At the r2SCAN+D4 level, K3Au3P2 [R-3m] (remark: doubtful) shows a directional harmonic mean hole mass ⟨1/m_h*⟩⁻¹ of 0.676 m₀. At the MACE-MPA-0 (machine-learned potential) level, BiMgBaH [No. 156] shows a bulk modulus K of 29 GPa. At the MACE-MPA-0 (machine-learned potential) level, NbRbK2O4 [No. 82] shows a mean atomic volume of 23 A^3/atom. At the DFT (LDA) level, PtTiS3Se [No. 156] (biaxial ε_∥ = -0.8%, (0001) plane) shows a mean atomic volume of 18 A^3/atom.